First-principles data

According to r2SCAN meta-GGA, CuHS (space group No. 11) has a theoretical band gap of 1.1 eV.